Calculated properties

With r2SCAN+SOC, we obtain for zirconium substituting for lanthanum in orthorhombic AuRh₃La₂Sb₄ (C222) (1 out of 6) (remark: doubtful: it includes the strain energy of another functional's geometry) a substitution energy of 2.70 eV.
With HSE06+D3(BJ), we obtain for antimony substituting for silicon in monoclinic silicon(IV) sulfide (SiS₂) (P2₁/c) (1 out of 12) (remark: doubtful: it includes the strain energy of another functional's geometry) a substitution energy of 2.85 eV.
With PBEsol, we obtain for monoclinic WTa₄C₅ (100) (C2/m) (t_film = 9.0 Å) a surface energy γ of 3.46 J/m2.
With r2SCAN, we obtain for monoclinic Pd₃Mg₂As₂ (100) (C2/m) (t_film = 9.5 Å) (remark: doubtful) an average DOS within approximately ±0.2 eV of the Fermi level of 0.485 states/eV per atom.
With LDA, we obtain for USb (Fm-3m) an average DOS within approximately ±0.4 eV of the Fermi level of 3.565 states/eV per atom, a spin polarisation of the electronic states near the Fermi level of 81.36 % and a largest atomic spin magnetic moment of 2.181 Bohr magnetons. In the lab, it shows an ordered moment of 2.82 μB (rock-salt, for U, neutron scattering).
Calculations on a film with its surfaces parallel to the (110) planes of Ga₂In₃Mg₄ (thickness ≈ 8 Å, indices referred to the ordered cell, Cd substituted for the outermost In) with LDA yield a work function of 3.94 eV.
Calculations on Cl substituting for O in Fr2NiO2 (I4/mmm) (1 in 10) with HSE06 (remark: doubtful) yield a computed largest gap near EF of 2.544 eV.
With HSE03, we obtain for the neutral vanadium vacancy in a sheet of V₂MgO₂F₈ (26 atoms per supercell) (remark: doubtful) an electron affinity of 8.97 eV.